Simulation summary

Cu9Zn2Ge [P4/mmm] | r²SCAN+SOC | cell volume per atom: 12.1 Å³/atom